Calculated properties

Calculations on W_Hf–La_Hf in monoclinic HfO2 [P2_1/c, no. 14] (charge -1, spin 1, about C1 symmetry, nucleus: Hf with 7 O at 2.05 to 2.26 Å, 3.4 Å from the atom with the most spin) with HSE06 hybrid DFT yield a site spin magnetisation (Voronoi-cell integration) of 0.004 electrons and a d-projected spin magnetization within the atom's PAW sphere of 0.003 electrons.
Calculations on Zn_Si in β-SiC (3C polytype, charge +1, spin 3/2, about Td symmetry, nucleus: Si with 4 C at 1.88 to 1.89 Å, 3.59 Å from the atom with the most spin, mean of 6 alike) with HSE06 hybrid DFT yield a site spin magnetisation (Voronoi-cell integration) of 0.000 electrons.